Relaxed structures from a DFT study of the ligand transfer F* + Sn(CH3)4 → CH3* + SnF(CH3)3, which hands CH3 to a top Hf atom (originally bonded to 6 F) on HfF4(100)

They can include metastable forms and reference structures, such as a clean host or a free molecule. Learned potentials proposed many of the starting structures, and made any amorphous part.

A slab (C4F128H12Hf32Sn), relaxed in r2SCAN+rVV10 with the first 54 atoms held:
177
Lattice="12.5099 0 0 -3.1301 12.1119 0 0 0 32.5" pbc="T T F"
F 6.862 3.337 6
F -0.847 4.198 6.009
F -0.958 9.393 6
F 3.844 10.254 6.009
F 12.185 1.041 6.611
F 3.534 3.062 6.595
F 4.365 7.097 6.611
F 8.224 9.118 6.595
F 9.27 5.714 6.898
F 1.45 11.769 6.898
F 7.005 0.626 7.086
F -0.815 6.682 7.086
F 9.272 3.13 7.294
F 1.452 9.186 7.294
Hf 7.364 2.529 7.61
Hf 10.753 4.718 7.566
Hf -0.456 8.585 7.61
Hf 2.933 10.774 7.566
F 1.586 2.205 8.095
F 6.276 8.261 8.095
F 4.196 5.037 8.199
F 8.885 11.093 8.199
F 5.468 2.561 8.308
F 10.158 8.617 8.308
F 11.482 2.902 8.389
F 3.661 8.958 8.389
Hf -0.117 1.059 8.47
Hf 3.429 3.119 8.461
Hf 4.573 7.115 8.47
Hf 8.118 9.175 8.461
F 7.421 4.031 8.985
F -0.319 5.206 9.028
F -0.399 10.087 8.985
F 4.371 11.262 9.028
F 1.973 4.347 9.243
F 6.662 10.404 9.243
F 10.512 0.708 9.254
F 3.602 1.217 9.28
F 8.157 1.512 9.276
F 6.129 6.044 9.302
F 2.691 6.764 9.254
F 8.292 7.274 9.28
F 0.337 7.568 9.277
F -1.691 12.1 9.302
F 9.638 5.04 9.384
F 1.818 11.096 9.384
F 0.243 1.979 10.409
F 4.248 3.604 10.396
Hf 7.881 5.522 10.368
Hf 1.084 5.927 10.354
F 4.932 8.034 10.41
F 8.938 9.661 10.396
Hf 0.06 11.578 10.368
Hf 5.774 11.983 10.354
F 7.152 0.31 11.405
F 6.283 4.602 11.411
F 2.779 5.401 11.415
F -0.664 6.362 11.409
F -1.534 10.656 11.412
F 7.47 11.456 11.413
F 4.665 0.391 11.501
F 2.29 0.924 11.52
F 9.435 1.508 11.525
F 8.657 3.914 11.466
F 0.612 4.203 11.455
F 9.352 6.451 11.502
F 6.978 6.98 11.52
F 1.619 7.568 11.518
F 0.843 9.973 11.467
F 5.301 10.259 11.454
F 0.004 0.391 12.343
Hf 0.915 2.273 12.334
Hf 4.385 4.428 12.312
F 4.691 6.448 12.348
Hf 5.605 8.328 12.334
Hf 9.076 10.485 12.31
F 2.783 3.085 12.369
F 7.474 9.141 12.368
F 5.166 2.572 12.735
F 11.424 2.574 12.706
F 3.604 8.632 12.71
F 9.856 8.629 12.733
Hf 5.963 0.711 13.107
F 7.552 2.07 13.099
Hf 9.432 2.871 13.132
F 10.333 4.756 13.063
Hf 10.65 6.769 13.11
F -0.267 8.121 13.089
Hf 1.611 8.922 13.128
F 2.511 10.811 13.084
F 0.896 3.612 13.94
F 5.702 4.763 13.921
F -0.22 5.775 13.936
F 5.59 9.665 13.938
F -2.119 10.821 13.921
F 4.49 11.833 13.911
F 4.011 0.523 13.982
F 9.742 0.995 14.038
F 1.601 1.221 14.036
F 8.092 4.183 14.028
F 3.178 4.911 13.977
F 8.709 6.578 13.995
F 1.915 7.036 14.024
F 6.295 7.273 14.036
F 0.266 10.232 14.027
F 7.868 10.977 13.968
F 6.076 1.422 15.037
F 10.203 3.22 15.043
F -1.74 7.506 15.031
F 2.368 9.252 15.046
Hf 1.426 5.266 15.078
Hf 7.152 5.689 15.093
Hf 6.121 11.324 15.07
Hf -0.663 11.748 15.086
F 7.033 9.74 16.044
F 8.303 0.768 16.142
F 2.333 3.678 16.058
F 0.489 6.842 16.142
F 4.522 10.484 16.145
F 6.746 3.916 16.184
F -0.159 4.433 16.173
F 8.9 5.224 16.208
F 5.378 5.996 16.171
F -1.069 9.989 16.195
F 1.098 11.28 16.19
F -2.441 12.064 16.165
F 2.818 1.167 16.418
F 7.494 7.227 16.422
F 10.578 0.029 16.456
F 2.757 6.075 16.457
Hf 6.879 2.009 16.975
Hf 10.459 4.125 16.982
Hf -0.945 8.076 16.972
F 9.548 8.493 17.046
Hf 2.646 10.172 16.967
F 11.507 2.289 17.137
F 4.868 2.433 17.058
F 3.698 8.333 17.101
F 8.798 2.894 17.235
F 10.884 6.138 17.341
F 0.976 8.964 17.264
F 6.198 0.071 17.359
Hf 12.018 0.461 17.831
Hf 4.192 6.517 17.836
Hf 2.927 2.688 17.878
Hf 7.609 8.751 17.874
F 8.786 10.576 18.147
F 4.099 4.519 18.157
F 1.26 1.291 18.353
F 5.936 7.356 18.362
F 1.599 3.881 18.547
F 6.274 9.962 18.504
F 6.851 2.222 18.833
F 10.533 4.04 18.848
F -1.002 8.284 18.83
F 2.787 10.06 18.832
F 11.12 0.742 19.448
F 3.652 1.931 19.437
F 3.224 6.807 19.411
F 8.336 8.019 19.441
H 1.253 8.647 20.337
H 4.85 9.171 20.438
H 3.21 12.041 20.437
C 1.164 8.815 21.409
H 4.931 0.249 21.455
C 4.686 8.972 21.497
C 2.819 11.971 21.451
H 0.235 9.351 21.603
H 4.622 7.896 21.657
H 1.114 7.847 21.908
H 6.561 0.484 22.102
H 5.536 9.361 22.058
Sn 2.859 9.928 22.137
C 2.788 9.934 24.293
H 1.903 10.47 24.637
H 2.748 8.916 24.679
H 3.671 10.427 24.702

A slab (C4F128H12Hf32Sn), relaxed in r2SCAN+rVV10 with the first 54 atoms held:
177
Lattice="12.5099 0 0 -3.1301 12.1119 0 0 0 32.5" pbc="T T F"
F 6.862 3.337 6
F -0.847 4.198 6.009
F -0.958 9.393 6
F 3.844 10.254 6.009
F 12.185 1.041 6.611
F 3.534 3.062 6.595
F 4.365 7.097 6.611
F 8.224 9.118 6.595
F 9.27 5.714 6.898
F 1.45 11.769 6.898
F 7.005 0.626 7.086
F -0.815 6.682 7.086
F 9.272 3.13 7.294
F 1.452 9.186 7.294
Hf 7.364 2.529 7.61
Hf 10.753 4.718 7.566
Hf -0.456 8.585 7.61
Hf 2.933 10.774 7.566
F 1.586 2.205 8.095
F 6.276 8.261 8.095
F 4.196 5.037 8.199
F 8.885 11.093 8.199
F 5.468 2.561 8.308
F 10.158 8.617 8.308
F 11.482 2.902 8.389
F 3.661 8.958 8.389
Hf -0.117 1.059 8.47
Hf 3.429 3.119 8.461
Hf 4.573 7.115 8.47
Hf 8.118 9.175 8.461
F 7.421 4.031 8.985
F -0.319 5.206 9.028
F -0.399 10.087 8.985
F 4.371 11.262 9.028
F 1.973 4.347 9.243
F 6.662 10.404 9.243
F 10.512 0.708 9.254
F 3.602 1.217 9.28
F 8.157 1.512 9.276
F 6.129 6.044 9.302
F 2.691 6.764 9.254
F 8.292 7.274 9.28
F 0.337 7.568 9.277
F -1.691 12.1 9.302
F 9.638 5.04 9.384
F 1.818 11.096 9.384
F 0.243 1.979 10.409
F 4.248 3.604 10.396
Hf 7.881 5.522 10.368
Hf 1.084 5.927 10.354
F 4.932 8.034 10.41
F 8.938 9.661 10.396
Hf 0.06 11.578 10.368
Hf 5.774 11.983 10.354
F 7.156 0.316 11.412
F 6.287 4.6 11.415
F 2.778 5.399 11.417
F -0.668 6.365 11.405
F -1.533 10.658 11.411
F 7.469 11.456 11.412
F 4.664 0.395 11.5
F 2.289 0.927 11.517
F 9.434 1.508 11.525
F 8.668 3.91 11.457
F 0.609 4.204 11.455
F 9.351 6.445 11.505
F 6.978 6.978 11.523
F 1.619 7.563 11.523
F 0.84 9.969 11.463
F 5.299 10.26 11.454
F 0.003 0.392 12.342
Hf 0.915 2.273 12.334
Hf 4.385 4.429 12.314
F 4.689 6.448 12.344
Hf 5.605 8.326 12.333
Hf 9.076 10.485 12.309
F 2.784 3.086 12.371
F 7.474 9.139 12.368
F 5.17 2.574 12.738
F 11.424 2.573 12.716
F 3.604 8.63 12.709
F 9.861 8.63 12.729
Hf 5.959 0.711 13.11
F 7.554 2.069 13.121
Hf 9.43 2.872 13.129
F 10.342 4.756 13.077
Hf 10.653 6.769 13.108
F -0.266 8.123 13.091
Hf 1.611 8.924 13.127
F 2.51 10.811 13.068
F 0.897 3.611 13.942
F 5.692 4.773 13.926
F -0.202 5.781 13.921
F 5.586 9.665 13.934
F -2.12 10.82 13.918
F 4.475 11.826 13.923
F 4.012 0.519 13.979
F 9.738 0.984 14.026
F 1.608 1.222 14.029
F 8.089 4.219 13.975
F 3.172 4.912 13.981
F 8.711 6.602 13.993
F 1.919 7.046 14.042
F 6.284 7.272 14.044
F 0.265 10.234 14.023
F 7.867 10.977 13.963
F 6.065 1.413 15.043
F -1.729 7.49 15.035
F 2.372 9.27 15.039
F 10.16 3.205 15.055
Hf 1.423 5.266 15.08
Hf 7.166 5.691 15.088
Hf 6.117 11.323 15.065
Hf -0.665 11.747 15.084
F 7.047 9.733 16.016
F 8.306 0.771 16.136
F 2.306 3.679 16.074
F 6.778 3.875 16.121
F -2.437 12.086 16.144
F -0.189 4.433 16.155
F 8.912 5.22 16.183
F 5.407 5.957 16.206
F 0.489 6.824 16.162
F -1.091 9.979 16.188
F 4.536 10.465 16.165
F 1.071 11.267 16.197
F 10.578 0.022 16.448
F 2.833 1.18 16.406
F 7.502 7.227 16.419
F 2.769 6.07 16.466
Hf 6.884 1.998 16.972
Hf 10.447 4.122 16.995
Hf -0.947 8.07 16.975
Hf 2.636 10.17 16.971
F 11.499 2.291 17.131
F 4.886 2.461 17.084
F 3.641 8.316 17.116
F 9.548 8.468 17.05
F 0.963 8.96 17.249
F 6.182 0.059 17.309
F 8.793 2.888 17.272
F 10.875 6.134 17.362
Hf 12.02 0.463 17.818
Hf 4.216 6.516 17.828
Hf 7.613 8.797 17.85
Hf 2.924 2.682 17.881
F 8.86 10.582 18.101
F 4.048 4.518 18.157
F 1.263 1.275 18.342
F 5.893 7.542 18.288
H 6.515 4.926 18.537
F 6.361 10.094 18.487
F 1.578 3.84 18.58
F 6.869 2.052 18.847
F -0.989 8.275 18.836
F 2.743 10.078 18.838
F 10.553 4.03 18.864
H 7.957 5.887 18.985
C 7.286 5.089 19.297
F 11.136 0.716 19.447
F 3.654 1.872 19.413
H 7.849 4.161 19.383
F 3.365 6.793 19.474
F 8.339 8.145 19.462
H 5.253 7.897 20.933
H 3.926 4.622 21.059
H 4.999 3.212 21.184
Sn 6.514 5.475 21.302
C 4.796 4.21 21.571
C 5.997 7.535 21.641
H 6.887 8.158 21.576
H 9.02 5.485 22.351
H 8.356 3.846 22.451
H 4.56 4.133 22.633
C 8.13 4.903 22.591
H 5.577 7.621 22.644
H 7.868 5.074 23.634

A slab (C4F128H12Hf32Sn), relaxed in r2SCAN+rVV10 with the first 54 atoms held:
177
Lattice="12.5099 0 0 -3.1301 12.1119 0 0 0 32.5" pbc="T T F"
F 6.862 3.337 6
F -0.847 4.198 6.009
F -0.958 9.393 6
F 3.844 10.254 6.009
F 12.185 1.041 6.611
F 3.534 3.062 6.595
F 4.365 7.097 6.611
F 8.224 9.118 6.595
F 9.27 5.714 6.898
F 1.45 11.769 6.898
F 7.005 0.626 7.086
F -0.815 6.682 7.086
F 9.272 3.13 7.294
F 1.452 9.186 7.294
Hf 7.364 2.529 7.61
Hf 10.753 4.718 7.566
Hf -0.456 8.585 7.61
Hf 2.933 10.774 7.566
F 1.586 2.205 8.095
F 6.276 8.261 8.095
F 4.196 5.037 8.199
F 8.885 11.093 8.199
F 5.468 2.561 8.308
F 10.158 8.617 8.308
F 11.482 2.902 8.389
F 3.661 8.958 8.389
Hf -0.117 1.059 8.47
Hf 3.429 3.119 8.461
Hf 4.573 7.115 8.47
Hf 8.118 9.175 8.461
F 7.421 4.031 8.985
F -0.319 5.206 9.028
F -0.399 10.087 8.985
F 4.371 11.262 9.028
F 1.973 4.347 9.243
F 6.662 10.404 9.243
F 10.512 0.708 9.254
F 3.602 1.217 9.28
F 8.157 1.512 9.276
F 6.129 6.044 9.302
F 2.691 6.764 9.254
F 8.292 7.274 9.28
F 0.337 7.568 9.277
F -1.691 12.1 9.302
F 9.638 5.04 9.384
F 1.818 11.096 9.384
F 0.243 1.979 10.409
F 4.248 3.604 10.396
Hf 7.881 5.522 10.368
Hf 1.084 5.927 10.354
F 4.932 8.034 10.41
F 8.938 9.661 10.396
Hf 0.06 11.578 10.368
Hf 5.774 11.983 10.354
F 7.152 0.31 11.406
F 6.284 4.601 11.412
F 2.779 5.401 11.416
F -0.666 6.365 11.409
F -1.533 10.656 11.412
F 7.47 11.456 11.413
F 4.664 0.391 11.503
F 2.289 0.924 11.52
F 9.436 1.508 11.525
F 8.659 3.915 11.466
F 0.61 4.204 11.455
F 9.352 6.45 11.502
F 6.978 6.979 11.52
F 1.617 7.567 11.519
F 0.844 9.971 11.466
F 5.301 10.26 11.454
F 0.003 0.391 12.342
Hf 0.915 2.273 12.334
Hf 4.385 4.428 12.312
F 4.691 6.447 12.347
Hf 5.605 8.327 12.334
Hf 9.076 10.484 12.31
F 2.783 3.085 12.367
F 7.474 9.14 12.368
F 5.167 2.572 12.735
F 11.425 2.575 12.709
F 3.604 8.631 12.71
F 9.858 8.629 12.733
Hf 5.963 0.712 13.108
F 7.553 2.07 13.097
Hf 9.432 2.87 13.132
F 10.332 4.756 13.069
Hf 10.65 6.768 13.11
F -0.266 8.122 13.097
Hf 1.611 8.923 13.128
F 2.513 10.811 13.082
F 0.898 3.611 13.941
F 5.702 4.763 13.921
F -0.214 5.775 13.929
F 5.588 9.665 13.936
F -2.119 10.821 13.92
F 4.488 11.834 13.915
F 4.015 0.526 13.986
F 9.741 0.993 14.037
F 1.603 1.22 14.035
F 8.091 4.182 14.028
F 3.178 4.911 13.976
F 8.705 6.579 13.991
F 1.919 7.038 14.025
F 6.292 7.274 14.037
F 0.268 10.239 14.02
F 7.868 10.978 13.967
F 6.081 1.426 15.036
F 10.198 3.216 15.045
F -1.742 7.494 15.034
F 2.365 9.255 15.047
Hf 1.427 5.267 15.076
Hf 7.154 5.689 15.092
Hf 6.121 11.322 15.071
Hf -0.663 11.748 15.086
F 7.035 9.735 16.036
F 8.306 0.767 16.147
F 2.331 3.682 16.061
F 0.489 6.839 16.142
F 4.521 10.482 16.147
F 6.749 3.917 16.187
F -0.162 4.434 16.169
F 8.905 5.225 16.205
F 5.379 5.995 16.172
F -1.07 9.979 16.184
F 1.089 11.278 16.194
F -2.437 12.059 16.166
F 2.817 1.171 16.416
F 7.496 7.225 16.422
F 10.581 0.025 16.454
F 2.761 6.08 16.454
Hf 6.881 2.009 16.975
Hf 10.461 4.123 16.982
Hf -0.945 8.073 16.973
F 9.548 8.491 17.047
Hf 2.643 10.173 16.97
F 11.509 2.287 17.132
F 4.871 2.434 17.057
F 3.692 8.337 17.114
F 8.798 2.896 17.242
F 10.885 6.137 17.349
F 0.975 8.961 17.262
F 6.192 0.071 17.352
Hf 12.018 0.46 17.831
Hf 4.192 6.517 17.835
Hf 2.93 2.687 17.878
Hf 7.61 8.752 17.871
F 8.791 10.575 18.146
F 4.101 4.518 18.153
F 1.259 1.289 18.353
F 5.935 7.363 18.357
F 6.28 9.974 18.49
F 1.602 3.877 18.554
F 6.849 2.206 18.835
F 10.542 4.034 18.848
F -1.001 8.289 18.83
F 2.766 10.071 18.837
F 11.114 0.744 19.443
F 3.659 1.922 19.43
F 3.225 6.794 19.412
F 8.328 8.02 19.441
H 4.858 9.167 20.347
H 1.151 8.741 20.388
H 2.713 11.951 20.593
C 4.764 8.913 21.402
H 4.755 7.828 21.513
C 1.248 8.625 21.466
H 1.381 7.566 21.689
C 2.771 11.829 21.673
H 0.328 8.968 21.94
H 5.627 9.312 21.934
H 6.768 0.268 22.039
H 5.005 0.148 22.12
Sn 2.937 9.744 22.196
C 2.996 9.578 24.345
H 3.102 8.535 24.643
H 3.838 10.141 24.748
H 2.077 9.971 24.782

A slab (CF127H3Hf32), relaxed in r2SCAN+rVV10 with the first 54 atoms held:
163
Lattice="12.5099 0 0 -3.1301 12.1119 0 0 0 32.5" pbc="T T F"
F 6.862 3.337 6
F -0.847 4.198 6.009
F -0.958 9.393 6
F 3.844 10.254 6.009
F 12.185 1.041 6.611
F 3.534 3.062 6.595
F 4.365 7.097 6.611
F 8.224 9.118 6.595
F 9.27 5.714 6.898
F 1.45 11.769 6.898
F 7.005 0.626 7.086
F -0.815 6.682 7.086
F 9.272 3.13 7.294
F 1.452 9.186 7.294
Hf 7.364 2.529 7.61
Hf 10.753 4.718 7.566
Hf -0.456 8.585 7.61
Hf 2.933 10.774 7.566
F 1.586 2.205 8.095
F 6.276 8.261 8.095
F 4.196 5.037 8.199
F 8.885 11.093 8.199
F 5.468 2.561 8.308
F 10.158 8.617 8.308
F 11.482 2.902 8.389
F 3.661 8.958 8.389
Hf -0.117 1.059 8.47
Hf 3.429 3.119 8.461
Hf 4.573 7.115 8.47
Hf 8.118 9.175 8.461
F 7.421 4.031 8.985
F -0.319 5.206 9.028
F -0.399 10.087 8.985
F 4.371 11.262 9.028
F 1.973 4.347 9.243
F 6.662 10.404 9.243
F 10.512 0.708 9.254
F 3.602 1.217 9.28
F 8.157 1.512 9.276
F 6.129 6.044 9.302
F 2.691 6.764 9.254
F 8.292 7.274 9.28
F 0.337 7.568 9.277
F -1.691 12.1 9.302
F 9.638 5.04 9.384
F 1.818 11.096 9.384
F 0.243 1.979 10.409
F 4.248 3.604 10.396
Hf 7.881 5.522 10.368
Hf 1.084 5.927 10.354
F 4.932 8.034 10.41
F 8.938 9.661 10.396
Hf 0.06 11.578 10.368
Hf 5.774 11.983 10.354
F 7.156 0.322 11.41
F 8.665 3.903 11.449
F 6.286 4.599 11.41
F 2.777 5.397 11.416
F -0.666 6.361 11.404
F -1.534 10.657 11.41
F 7.468 11.456 11.415
F 4.668 0.392 11.498
F 2.291 0.925 11.52
F 9.432 1.507 11.527
F 0.61 4.202 11.454
F 9.349 6.446 11.507
F 6.977 6.978 11.521
F 1.622 7.566 11.522
F 0.843 9.977 11.476
F 5.298 10.261 11.456
F 0.005 0.389 12.34
Hf 0.915 2.273 12.334
Hf 4.385 4.428 12.312
F 4.687 6.448 12.341
Hf 5.604 8.326 12.334
Hf 9.076 10.484 12.308
F 2.786 3.083 12.374
F 7.472 9.14 12.366
F 5.17 2.569 12.74
F 11.427 2.568 12.716
F 3.604 8.634 12.713
F 9.859 8.631 12.723
Hf 5.961 0.708 13.11
F 7.553 2.07 13.141
Hf 9.432 2.874 13.124
F 10.352 4.754 13.055
Hf 10.654 6.772 13.107
F -0.266 8.126 13.072
Hf 1.612 8.924 13.136
F 2.507 10.812 13.089
F 0.897 3.62 13.937
F 5.695 4.765 13.912
F -0.216 5.787 13.938
F 5.592 9.655 13.945
F -2.113 10.818 13.918
F 4.497 11.822 13.899
F 3.99 0.514 13.963
F 9.75 0.989 14.033
F 1.591 1.225 14.038
F 8.1 4.233 13.956
F 3.173 4.918 13.975
F 8.736 6.603 14.01
F 1.911 7.047 14.036
F 6.291 7.264 14.035
F 7.871 10.968 13.973
F 0.268 10.215 14.057
F 10.163 3.221 15.047
F -1.715 7.533 15.026
F 6.054 1.357 15.052
Hf 1.426 5.269 15.079
Hf 7.162 5.683 15.082
F 2.384 9.261 15.057
Hf 6.118 11.324 15.066
Hf -0.669 11.751 15.087
F 8.302 0.771 16.132
F 2.32 3.688 16.065
F 6.793 3.829 16.079
F 7.021 9.749 16.057
F -0.175 4.428 16.159
F 8.877 5.206 16.222
F 5.461 5.893 16.22
F 0.491 6.824 16.166
F -1.078 10.007 16.219
F 4.517 10.484 16.161
F 1.098 11.3 16.194
F -2.451 12.075 16.153
F 2.811 1.178 16.412
F 2.776 6.096 16.442
F 7.513 7.249 16.39
F 10.572 0.031 16.457
Hf 6.88 2 16.977
Hf 10.453 4.119 16.986
Hf -0.942 8.077 16.967
Hf 2.631 10.191 16.983
F 11.509 2.289 17.13
F 4.87 2.435 17.051
F 9.561 8.5 17.061
F 3.651 8.353 17.196
F 0.965 8.968 17.235
F 8.807 2.88 17.276
F 10.865 6.139 17.32
F 6.207 0.074 17.388
Hf 12.015 0.46 17.828
Hf 2.926 2.692 17.875
Hf 4.184 6.528 17.85
Hf 7.613 8.746 17.865
F 4.065 4.515 18.128
F 8.789 10.578 18.147
F 5.94 7.374 18.324
F 1.26 1.276 18.355
F 6.293 9.946 18.548
F 1.578 3.86 18.56
F 6.831 2.26 18.833
F -0.958 8.234 18.834
F 10.563 4.052 18.853
F 2.666 10.107 18.858
F 11.107 0.75 19.439
F 3.656 1.939 19.434
F 8.338 7.985 19.423
H 2.231 6.347 19.751
C 3.259 6.734 19.788
H 3.21 7.781 20.108
H 3.771 6.165 20.572

A slab (C4F128H12Hf32Sn), relaxed in r2SCAN+rVV10 with the first 54 atoms held:
177
Lattice="12.5099 0 0 -3.1301 12.1119 0 0 0 32.5" pbc="T T F"
F 6.862 3.337 6
F -0.847 4.198 6.009
F -0.958 9.393 6
F 3.844 10.254 6.009
F 12.185 1.041 6.611
F 3.534 3.062 6.595
F 4.365 7.097 6.611
F 8.224 9.118 6.595
F 9.27 5.714 6.898
F 1.45 11.769 6.898
F 7.005 0.626 7.086
F -0.815 6.682 7.086
F 9.272 3.13 7.294
F 1.452 9.186 7.294
Hf 7.364 2.529 7.61
Hf 10.753 4.718 7.566
Hf -0.456 8.585 7.61
Hf 2.933 10.774 7.566
F 1.586 2.205 8.095
F 6.276 8.261 8.095
F 4.196 5.037 8.199
F 8.885 11.093 8.199
F 5.468 2.561 8.308
F 10.158 8.617 8.308
F 11.482 2.902 8.389
F 3.661 8.958 8.389
Hf -0.117 1.059 8.47
Hf 3.429 3.119 8.461
Hf 4.573 7.115 8.47
Hf 8.118 9.175 8.461
F 7.421 4.031 8.985
F -0.319 5.206 9.028
F -0.399 10.087 8.985
F 4.371 11.262 9.028
F 1.973 4.347 9.243
F 6.662 10.404 9.243
F 10.512 0.708 9.254
F 3.602 1.217 9.28
F 8.157 1.512 9.276
F 6.129 6.044 9.302
F 2.691 6.764 9.254
F 8.292 7.274 9.28
F 0.337 7.568 9.277
F -1.691 12.1 9.302
F 9.638 5.04 9.384
F 1.818 11.096 9.384
F 0.243 1.979 10.409
F 4.248 3.604 10.396
Hf 7.881 5.522 10.368
Hf 1.084 5.927 10.354
F 4.932 8.034 10.41
F 8.938 9.661 10.396
Hf 0.06 11.578 10.368
Hf 5.774 11.983 10.354
F 7.161 0.313 11.426
F 0.608 4.202 11.448
F 6.289 4.599 11.404
F 2.779 5.401 11.417
F -0.666 6.359 11.409
F -1.537 10.657 11.412
F 7.468 11.459 11.416
F 4.667 0.398 11.497
F 2.29 0.923 11.518
F 9.433 1.511 11.523
F 8.667 3.908 11.459
F 9.351 6.437 11.515
F 6.979 6.981 11.518
F 1.621 7.566 11.52
F 0.835 9.972 11.466
F 5.301 10.26 11.455
F 0.005 0.388 12.346
Hf 0.917 2.275 12.334
Hf 4.39 4.43 12.311
F 4.692 6.45 12.347
Hf 5.605 8.325 12.335
Hf 9.073 10.483 12.31
F 2.788 3.084 12.362
F 7.47 9.143 12.371
F 5.168 2.572 12.738
F 11.425 2.561 12.723
F 3.604 8.634 12.708
F 9.857 8.626 12.73
Hf 5.95 0.713 13.116
F 7.552 2.062 13.135
Hf 9.43 2.871 13.124
F 10.359 4.749 13.079
Hf 10.66 6.768 13.114
F -0.266 8.127 13.075
Hf 1.612 8.926 13.128
F 2.501 10.812 13.061
F 0.904 3.63 13.921
F 5.715 4.766 13.902
F 5.574 9.668 13.941
F -2.125 10.81 13.92
F 4.003 0.509 13.977
F 9.725 0.969 14.025
F 1.61 1.223 14.027
F 8.107 4.214 13.983
F 3.187 4.908 13.973
F -0.202 5.802 13.95
F 8.746 6.598 14.017
F 1.924 7.054 14.038
F 6.313 7.278 14.032
F 0.257 10.22 14.04
F 7.859 10.969 13.978
F 4.446 11.819 13.956
F -1.704 7.527 15.043
F 2.367 9.285 15.043
F 6.045 1.418 15.057
F 10.17 3.179 15.052
Hf 1.454 5.273 15.086
Hf 7.169 5.69 15.096
Hf 6.1 11.324 15.067
Hf -0.676 11.738 15.084
F 2.29 3.645 16.046
F 7.018 9.716 16.021
F 8.296 0.783 16.142
F 6.789 3.858 16.125
F -0.172 4.424 16.131
F -2.467 12.105 16.112
F 8.915 5.187 16.207
F 5.44 5.927 16.168
F 0.526 6.826 16.196
F -1.114 9.989 16.214
F 4.538 10.458 16.214
F 1.084 11.279 16.197
F 2.821 1.162 16.407
F 2.83 6.04 16.422
F 7.533 7.207 16.432
F 7.425 12.09 16.48
Hf 6.862 2.009 16.984
Hf 10.479 4.092 16.968
Hf -0.933 8.058 16.976
Hf 2.626 10.165 16.99
F 11.53 2.254 17.104
F 4.862 2.456 17.112
F 9.559 8.427 17.105
F 3.476 8.29 17.164
F 8.808 2.884 17.305
F 10.892 6.109 17.336
F 0.921 8.999 17.276
F 6.196 0.081 17.369
Hf 12.022 0.428 17.825
Hf 7.625 8.829 17.826
Hf 2.851 2.665 17.865
Hf 4.248 6.509 17.883
F 5.741 7.936 18.012
F 3.797 4.495 18.142
F 8.994 10.552 18.112
F 1.292 1.132 18.375
F 1.366 3.682 18.518
F 6.59 10.244 18.615
F 10.646 3.999 18.837
F 6.839 2.263 18.86
F -0.973 8.187 18.854
F 2.693 10.135 18.87
F 5.807 5.677 18.986
H 2.008 6.897 19.375
F 8.103 7.85 19.391
F 11.147 0.726 19.458
F 3.595 1.956 19.455
C 3.065 6.898 19.682
H 8.439 3.921 20.146
H 8.917 5.647 20.11
H 3.252 7.893 20.099
H 3.146 6.16 20.484
C 8.408 4.871 20.675
H 5.277 2.98 20.888
H 6.071 8.092 20.949
Sn 6.391 5.422 20.993
H 4.034 4.141 21.406
C 5.074 3.841 21.521
H 8.907 4.754 21.638
C 5.923 7.36 21.741
H 4.895 7.394 22.092
H 5.252 3.572 22.564
H 6.602 7.597 22.56
